* CoBa2Si2O7 [P-42_1m]: DFT-HSE06 formation enthalpy -2.86 eV per atom
* MnMg6O8 [Fm-3m]: DFT-r2SCAN formation enthalpy -2.82 eV per atom
* Cd2AuK [Cmcm]: DFT-r2SCAN formation enthalpy -0.25 eV per atom
* Co8MnY3 [R3m]: DFT-r2SCAN formation enthalpy -0.10 eV per atom
* Cu2Sr2LiO2Se2 [I4/mmm]: r²SCAN+rVV10 formation enthalpy -1.64 eV per atom
* Cu2Mn(AsO4)2 [P-1]: r²SCAN+U formation enthalpy -1.36 eV per atom
* V3TlO8 [P2_1/m]: DFT-HSE06 formation enthalpy -2.21 eV per atom
* GaNiSm [Pnma]: DFT-r2SCAN formation enthalpy -0.62 eV per atom
* TlLi3Cl6 [R3]: DFT-r2SCAN formation enthalpy -1.58 eV per atom
* Be2CuIr [Fm-3m]: DFT-r2SCAN formation enthalpy -0.41 eV per atom
* Ga8PdSc2 [P4/mmm]: DFT-r2SCAN formation enthalpy -0.49 eV per atom
* GaLaGe [P3m1]: DFT-r2SCAN formation enthalpy -0.86 eV per atom
* α-Al8Cr5: DFT-r2SCAN formation enthalpy -0.05 eV per atom [experimental value: formation enthalpy = -197 kJ/mol (γ2)]
* CaZnF4 [I41/a]: HSEsol formation enthalpy -3.31 eV per atom
* In2Ti5Sb [I4/mmm]: DFT-r2SCAN formation enthalpy -0.35 eV per atom
* Fe3Si2O8 [P21/c]: r²SCAN+U formation enthalpy -2.28 eV per atom
* Ta24Y7TlN48 [Cm]: r²SCANh formation enthalpy -1.30 eV per atom
* ordered GeTe0.5Se0.5 [Pm]: DFT-r2SCAN formation enthalpy -0.08 eV per atom
* SnCaF6 [Fm-3m]: r²SCAN+rVV10 formation enthalpy -3.34 eV per atom
* Co21Re2B6 [Fm-3m]: DFT-r2SCAN formation enthalpy -0.10 eV per atom
* ordered Mg0.9375Zn0.0625S [Im-3m]: r²SCANh formation enthalpy -1.64 eV per atom
* Ga5As3Te3 [Cm]: r²SCAN+rVV10 formation enthalpy -0.39 eV per atom
* Nb7Ba8O24 [P-3m1]: DFT-r2SCAN formation enthalpy -3.18 eV per atom
* Zr4C3N [R-3m]: r²SCAN+rVV10 formation enthalpy -1.32 eV per atom